r²SCAN+rVV10 predicts that Sr₄Nb₅O₁₅ (C2/m) has a bulk modulus K of 200 GPa.
r²SCAN+rVV10 gives BiCuTe₂ (P3m1) a bulk modulus K of 56 GPa.